Calculated properties

Compound; Space group; Functional; Atomic volume [Å³ per atom]
KNaO; P-62m; r²SCAN; 15.9
S5Sb4Se; #1; r2SCAN+rVV10; 27.1
O6SeZn3; #146; r²SCAN; 10.0
FeOsO4; P-421m; r2SCAN+U; 10.7